{"formula": "strontium trisulfide", "sg": "Aea2", "case": "(100) face, 10.1 Å film", "xc": "LDA", "theoretical minimum direct energy gap [eV]": 0.937}
{"formula": "yttrium lutetium scandium oxide (Y2LuScO6)", "sg": "P-6m2", "case": "(11-20) face, 3.6 Å film", "xc": "PBEsol", "theoretical minimum direct energy gap [eV]": 3.295}